1. Pd2Sn3 (space group P63/mmc): PBEsol electronic density of states near the Fermi level (within about 0.4 eV) 0.340 states/eV per atom
2. LaY3Te4 (space group Cmmm, No. 65): rev-vdW-DF2 electronic density of states near the Fermi level (within about 0.4 eV) 0.599 states/eV per atom
3. Cr3WMo2C6 (space group P3m1, No. 156), neutral C vacancy defect (VC) (site 4 of 6), 48-site supercell: r2SCAN electronic density of states near the Fermi level (within about 0.4 eV) 0.346 states/eV per atom
4. CoAg (space group R-3m, No. 166), Mn-for-Co substitution (MnCo), 1/16 substitution: r2SCAN electronic density of states near the Fermi level (within about 0.4 eV) 0.574 states/eV per atom, spin polarisation near the Fermi level -54.50 %, total spin magnetic moment of the cell 31.42 Bohr magnetons, highest spin magnetic moment among all atomic sites 3.931 Bohr magnetons
5. Ta2W3 (space group R-3m, No. 166): PBEsol electronic density of states near the Fermi level (within about 0.4 eV) 0.470 states/eV per atom
6. Pt5S5Se3Te2 (space group P3m1, No. 156), I-for-Se substitution (ISe) (site 1 of 3), 1/9 substitution: rVV10 electronic density of states near the Fermi level (within about 0.4 eV) 0.336 states/eV per atom
7. Sr3Fe2CoO9 (space group P-3m1, No. 164), Ca-for-Sr substitution (CaSr) (site 2 of 2), 1/9 substitution: PBEsol electronic density of states near the Fermi level (within about 0.4 eV) 0.317 states/eV per atom, spin polarisation near the Fermi level -52.75 %, total spin magnetic moment of the cell 27.49 Bohr magnetons, highest spin magnetic moment among all atomic sites 2.521 Bohr magnetons
8. UPd5Al2 (space group Fmmm), neutral N interstitial, 32-atom cell: PBEsol electronic density of states near the Fermi level (within about 0.4 eV) 0.963 states/eV per atom, spin polarisation near the Fermi level 64.18 %, total spin magnetic moment of the cell 6.924 Bohr magnetons, highest spin magnetic moment among all atomic sites 1.768 Bohr magnetons
9. ZrTi5C6 (space group C2/m, No. 12), neutral Ti vacancy defect (VTi) (site 2 of 3), 36-site supercell: LDA electronic density of states near the Fermi level (within about 0.4 eV) 0.256 states/eV per atom
10. Co6Pd (space group R-3m): PBEsol electronic density of states near the Fermi level (within about 0.4 eV) 1.076 states/eV per atom, spin polarisation near the Fermi level -62.22 %, highest spin magnetic moment among all atomic sites 1.761 Bohr magnetons
11. TaWS3Se (space group Pm), Te substituting for S (site 6 of 6), 1 in 12: HSEsol (remark: doubtful: the cells may differ in a second way, such as a distortion that only some of them made, so their differences needn't come from the stated change) electronic density of states near the Fermi level (within about 0.4 eV) 0.249 states/eV per atom
12. AgCu6 (space group R-3), Pt substituting for Ag, 1 in 4: PBEsol electronic density of states near the Fermi level (within about 0.4 eV) 0.318 states/eV per atom
13. ZrNiBi (space group F-43m), Fe substituting for Ni, 1 in 8: HSE06 electronic density of states near the Fermi level (within about 0.4 eV) 0.396 states/eV per atom
14. Sr3Pt7Au2 (space group C2/m), In substituting for Au, 1 in 6: vdW-DF-cx electronic density of states near the Fermi level (within about 0.4 eV) 0.516 states/eV per atom
15. ordered Ta0.75Nb0.25Mo (space group P4/mmm, No. 123): HSE06 electronic density of states near the Fermi level (within about 0.4 eV) 0.618 states/eV per atom
16. MnP-type palladium monosilicide (space group Pnma, No. 62), Co-for-Pd substitution (CoPd), 1/16 substitution: PBEsol electronic density of states near the Fermi level (within about 0.4 eV) 0.273 states/eV per atom